Computed values

compound, symmetry, system, method, calculated VBM–CBM gap [eV]
In3Ga2As3Sb2, Imm2, -, r²SCAN+D3(BJ), 0.00
Fe5Co2(0001), R-3m, 11.3 Å film, PBEsol, 0.00